Simulation summary

compound & space group & method & mean atoms-in-molecules (AIM) basin volume for Cs [Å³] & mean atoms-in-molecules (AIM) basin volume for Li [Å³] & mean atoms-in-molecules (AIM) basin volume for Ac [Å³] & mean atoms-in-molecules (AIM) basin volume for Cl [Å³] \\
\hline
Cs2LiAcCl6 & Fm-3m & r2SCAN+rVV10 & 39.5 & 3.6 & 23.5 & 34.3 \\